According to r2SCAN+rVV10, HfNbSe3Te [Pm, monoclinic] has a crystal density of 7.123 g/cm3, a mean distance to the closest neighbouring atom of 2.655 Å, a cell length a of 6.349 Å, a unit cell dimension b of 3.656 Å, a lattice parameter c of 12.78 Å and a conventional unit cell angle β of 90.14 °.

According to DFT-r2SCAN, La4Ni8AgHgSb6 [I-42m, tetragonal] has a crystal density of 8.601 g/cm3, a mean distance to the closest neighbouring atom of 2.673 Å, a cell length a of 6.304 Å, a lattice parameter c of 20.06 Å and a Hg-site bond length averaged over the 4 nearest neighbours of 2.563 Å.

According to r2SCAN+D3(BJ), CTe2 [Ibam, orthorhombic] (6 GPa) has a crystal density of 6.925 g/cm3, a mean distance to the closest neighbouring atom of 2.168 Å and an average first-shell bond length around the Te site of 2.168 Å.

According to DFT-r2SCAN, Nb4Ni3Ir5 [Pm, monoclinic] has a crystal density of 14.22 g/cm3, a mean distance to the closest neighbouring atom of 2.536 Å, a cell length a of 4.872 Å, a unit cell dimension b of 8.295 Å, a lattice parameter c of 4.942 Å and a conventional unit cell angle β of 118.1 °.

At the DFT-r2SCAN level, AgCd5 [I4/mcm, tetragonal] shows a crystal density of 8.429 g/cm3, a mean distance to the closest neighbouring atom of 2.855 Å, a cell length a of 6.948 Å, a lattice parameter c of 10.94 Å and an average first-shell bond length around the Cd site of 3.038 Å.

According to DFT-r2SCAN, Ti2V2SiGe [I4mm, tetragonal] has a crystal density of 5.615 g/cm3, a mean distance to the closest neighbouring atom of 2.562 Å, a cell length a of 3.568 Å, a lattice parameter c of 13.86 Å and an average first-shell bond length around the Ti site of 2.826 Å.

According to DFT-r2SCAN, Ta6MoW4Fe [Imm2, orthorhombic] has a crystal density of 16.70 g/cm3, a mean distance to the closest neighbouring atom of 2.749 Å, a cell length a of 4.524 Å, a unit cell dimension b of 6.401 Å, a lattice parameter c of 13.55 Å and a Fe-site bond length averaged over the 8 nearest neighbours of 2.749 Å.

According to DFT-r2SCAN, CaY2Au2AgIn3 [Cm, monoclinic] has a crystal density of 8.505 g/cm3, a mean distance to the closest neighbouring atom of 2.925 Å, a cell length a of 15.67 Å, a unit cell dimension b of 7.806 Å, a lattice parameter c of 7.842 Å and a conventional unit cell angle β of 119.9 °.

At the DFT-r2SCAN level, ZnPtSn [F-43m] shows a crystal density of 10.74 g/cm3, a mean distance to the closest neighbouring atom of 2.670 Å, a cell length a of 6.167 Å and a Zn-site bond length averaged over the 4 nearest neighbours of 2.670 Å.

According to DFT-HSE06, CuCd2ScTe4 [C2, monoclinic] has a crystal density of 5.311 g/cm3 and a mean distance to the closest neighbouring atom of 2.703 Å.

According to DFT-r2SCAN, SrMoO4 [I4/mcm] has a crystal density of 4.704 g/cm3, a mean distance to the closest neighbouring atom of 1.921 Å, a cell length a of 5.785 Å, a lattice parameter c of 10.45 Å and a Sr-site bond length averaged over the 2 nearest neighbours of 2.611 Å. When SrMoO4 (scheelite, I41/a) is measured, the density is 4.662 g/cm³.

According to DFT-r2SCAN, Sc2VAsO8 [I-4, tetragonal] has a crystal density of 4.563 g/cm3, a mean distance to the closest neighbouring atom of 1.799 Å, a cell length a of 4.844 Å, a lattice parameter c of 10.67 Å and a Sc-site bond length averaged over the 8 nearest neighbours of 2.233 Å.

According to HSE06+D3, C4H6N2S2Pb [Pmmn, orthorhombic] has a crystal density of 2.685 g/cm3, a mean distance to the closest neighbouring atom of 1.251 Å, a cell length a of 7.886 Å, a unit cell dimension b of 9.528 Å, a lattice parameter c of 5.817 Å and a Pb-site bond length averaged over the 4 nearest neighbours of 2.246 Å.

At the DFT-r2SCAN level, Y2ScBN4 [Pmmm] shows a crystal density of 4.879 g/cm3, a mean distance to the closest neighbouring atom of 2.261 Å, a cell length a of 3.278 Å, a unit cell dimension b of 4.639 Å, a lattice parameter c of 6.483 Å and a B-site bond length averaged over the 6 nearest neighbours of 2.256 Å.

At the DFT-PBEsol level, ZnAl2O4 [P-42m, tetragonal] shows a crystal density of 3.717 g/cm3, a mean distance to the closest neighbouring atom of 1.809 Å, a cell length a of 4.254 Å, a lattice parameter c of 4.526 Å and a Zn-site bond length averaged over the 4 nearest neighbours of 1.972 Å. Experimentally, ZnAl2O4 (gahnite, Fd-3m) has a density of 4.55 g/cm³ (specific gravity of mineral).

At the DFT-r2SCAN level, CuCN2 [P63/mmc, hexagonal] shows a crystal density of 4.256 g/cm3, a mean distance to the closest neighbouring atom of 1.455 Å, a cell length a of 3.173 Å, a lattice parameter c of 9.271 Å and a Cu-site bond length averaged over the 6 nearest neighbours of 2.130 Å.